First-principles data

formula  symmetry  measured  functional  result
SnGeSi2O8  C2, #5  -  SevenNet-0+D3(BJ) (machine-learned potential)  polycrystalline shear modulus in the Voigt-Reuss-Hill approximation 21.06 GPa; Young's modulus (Voigt–Reuss–Hill average) 44.14 GPa; Γ-point frequency of the computational cell's topmost phonon branch 1035 1/cm; formation energy referenced to the C2221 phases of GeSiO4 and SnSiO4 0.848 meV per atom
luzonite AlGa3As4  P-43m, #215  -  GFN1-xTB (tight binding)  polycrystalline shear modulus in the Voigt-Reuss-Hill approximation 24.86 GPa; Young's modulus (Voigt–Reuss–Hill average) 63.70 GPa; formation energy referenced to the F-43m phases of AlAs and GaAs -22.52 meV per atom; VRH Poisson's ratio 0.281; Vickers hardness predicted by an empirical model 3.754 GPa; longitudinal acoustic velocity (polycrystalline average) 4.143 km s⁻¹
Si  -  shear modulus = 64 GPa (300 K), Young's modulus = 170 GPa (single crystal, LSI chip), C11 = 165.6 GPa (cubic, single crystal), C12 = 63.9 GPa (diamond, 300 K), C44 = 79.62 GPa (diamond, 298 K, p-type, 410 ohm cm, ultrasound), Poisson's ratio = 0.28 (298 K)  Tersoff (force field)  polycrystalline shear modulus in the Voigt-Reuss-Hill approximation 51.67 GPa; Young's modulus (Voigt–Reuss–Hill average) 131.8 GPa; elastic tensor component C11 142.5 GPa; elastic tensor component C12 75.40 GPa; elastic tensor component C44 69.01 GPa; VRH Poisson's ratio 0.275
Ti2NbVSi8  C222, #21  -  PET-OMAD-S (machine-learned potential)  polycrystalline shear modulus in the Voigt-Reuss-Hill approximation 114.7 GPa; Young's modulus (Voigt–Reuss–Hill average) 274.4 GPa; Γ-point frequency of the computational cell's topmost phonon branch 433.4 1/cm; formation energy referenced to the F222 phases of TiVSi4 and TiNbSi4 0.361 meV per atom